Computed values

Compound, Case, Functional, Remark, Initial-state Ga 1s core-level shift (CLS) from the mean Ga binding energy in the defect-free film [eV], Initial-state Ga 1s core-level binding energy shift relative to the same atom in the defect-free structure [eV]
non-crystalline In–Ga–Zn oxide with [In]:[Ga]:[Zn] = 2:3:1, "Ga atom (bonded to 5 O; 3.73 Å from the defect) at an O vacancy holding one H (charge -1; as H on metal; the missing O was bonded to 2 In, 1 Ga and 1 Zn; nearest metals In at 1.7 Å, Zn at 2.2 Å, Ga at 2.3 Å, In at 3.1 Å and Ga at 3.4 Å)", r²SCAN, "not checked against measurements; a learned potential made the glass; it may ionize in a larger cell; metals trap two of the electrons, and in HSE06 such forms are almost never as stable as charge +1; without the cell's charged background, about 0.2 eV higher per unit of positive charge; with the core hole its sign may differ", -0.04, 0.02
"indium gallium oxide (amorphous, 1 In per 2 Ga)", "Ga atom (bonded to 5 O; to 4 O without the defect; 2.60 Å from the defect) at interstitial H (charge +1; as a hydroxyl; nearest metals Ga at 2.5 Å, In at 2.6 Å, Ga at 2.6 Å, In at 2.7 Å and In at 2.9 Å)", r²SCAN, "not checked against measurements; a learned potential made the glass; without the cell's charged background, about 0.2 eV higher per unit of positive charge; with the core hole its sign may differ", 0.10, 0.06